Calculated properties

crystal, symmetry, method, remark, result
B2 ScRu, -, PET-OMAD-S (machine-learned potential), -, incompressibility 141 GPa
LaPb3, Pm-3m, r2SCAN+D3(BJ), doubtful, mean Fermi speed 5.516 10⁵ m/s